crystal & space group & method & result \\
\hline
LiMoO2(AsO4) & P21 & r2SCAN shifted to the HSE06 gap & refractive index at 589 nm (at 22° from c) 1.94; refractive index at 589 nm (along b) 2.01; refractive index at 589 nm (at 18° from a) 2.05 \\
KTlOsF6 & C2 & r²SCAN & site moments (Os) 1.00 μB \\
Fr2NbSCl5 & I4mm & r2SCAN+rVV10 & nearest neighbours (Nb–S) 2.19 Å; nearest neighbours (Nb–Cl) 2.42 Å; nearest neighbours (Fr–S) 3.65 Å \\
NiSbAs & P2/m & r²SCAN & permittivity at 633 nm (ε1) 5.3; permittivity at 633 nm (ε2) 33 \\